Computed values

crystal  symmetry  method  mean atomic volume [Å3/atom]
WTaAl10  P312  DFT (r2SCAN)  15.5